Calculated properties

| Crystal | System | Method | Remark | Bond dissociation energy at 0 K [eV] |
|---|---|---|---|---|
| gas-phase dissociation TeMe(NCO) → Te(NCO) + CH3 | - | PBE0-D3(BJ)//ωB97X-D3(BJ) | not checked against measurements | 2.23 |
| gas-phase dissociation TaCl(OMe) → Ta(OMe) + Cl | - | r2SCAN-D4//ωB97X-D3(BJ) | not checked against measurements; a ground state's spin is unsure | 5.71 |
| B(SH)2(g) dissociating to B(SH)(g) and SH(g) | - | CCSD(T)//ωB97X-D3(BJ) | not checked against measurements | 3.28 |
| gas-phase dissociation C6H5I → C6H4I (SMILES Ic1[c]cccc1) + H | parent molecule: iodobenzene | B2GP-PLYP-D3(BJ)//ωB97X-D3(BJ) | not checked against measurements | 4.80 |
| gas-phase RuClBr fragmenting into RuCl and atomic bromine | - | PBE0-D3(BJ)//ωB97X-D3(BJ) | not checked against measurements; includes a large, rough spin-orbit shift | 3.47 |
| the gas-phase dissociation MoMeCl4 → MoMeCl3 + Cl | - | ωB97M-V//ωB97X-D3(BJ) | not checked against measurements | 2.00 |
| gas-phase dissociation HfCl(NMe2) → HfCl + NMe2 | - | B2GP-PLYP-D3(BJ)//ωB97X-D3(BJ) | not checked against measurements; the spin-orbit correction may lower a closed shell slightly too much; spin-contaminated | 4.24 |
| gas-phase dissociation (SiH2O)3 → H5O3Si3 (SMILES O1[SiH]O[SiH2]O[SiH2]1) + H | parent molecule: cyclotrisiloxane | PBE0-D3(BJ)//ωB97X-D3(BJ) | not checked against measurements | 3.81 |